DFT results

Calculations on a sheet of SrInBF6 [P1] (2 layers) with vdW-DF (remark: doubtful) yield a mh* (harmonic average over directions) of 2.052 m_0.
With r2SCAN, we obtain for FFrO2Se [P2_1/m] (remark: doubtful: the cell isn't fully relaxed) a mh* (harmonic average over directions) of 3.682 m_0.
Calculations on AgK2Li3O8V2 [P-4] with TASK (remark: doubtful) yield a mh* (harmonic average over directions) of 5.475 m_0.
Calculations on BiSb2ScSe6 [Cm] with rVV10 (remark: doubtful) yield a mh* (harmonic average over directions) of 0.382 m_0.